First-principles data

Within TASK, In₂AlP₃ (010) in Cm, #8 (film 12.2 angstroms in thickness) is found to have an ionization energy of 5.68 eV. Within r²SCAN, KRbSn2S2O in C2/m is found to have a hole conductivity effective mass (directional harmonic mean) of 0.306 m₀. Within PBEsol+DMFT, Ta₆PdPt in Pm3̄, #200 is found to have a maximum dynamically screened moment of a d shell in the paramagnetic state of 0.020 μB, a largest instantaneous d-shell moment m_inst of 0.888 μB and a quasi-particle mass in units of the bare band mass of 1.004. Within mBEEF, a N_P⁰ center (site 2 of 2) in In₃N₂P in R3, #146 (relative to the pure elements, supercell of 24 atoms) (remark: doubtful: it includes the strain energy of another functional's geometry) is found to have an energy of formation of 0.04 eV. Within GGA-PBEsol, a Cd_Mn center in B2 MnPd in Pm3̄m, #221 (1 out of 16) is found to have a lattice parameter a of 3.063 Å, a ⟨dNN⟩ (dopant site, 8-fold coordination) of 2.699 Å and a relative change in volume per atom of 1.263 %. Within BLYP, the (110) surface of MgScRhZn in F-43m (11.3 Å film) is found to have a work function Φ of 3.45 eV. Within r²SCAN, a neutral Se vacancy (site 1 of 4) in a sheet of In7GaSe8 (32-atom cell) is found to have a vertical distance between the top and bottom atoms of 5.457 Å, an average outward relaxation of the first-neighbor shell around the defect of -0.151 Å and a max. displacement of host atoms of 0.419 Å. The (101) surface of Ag2Zn2Sn in P4/mbm (10.7 Å film) was studied in HSE (remark: doubtful), where its average DOS within approximately ±0.2 eV of the Fermi level equals 0.237 states/eV per atom.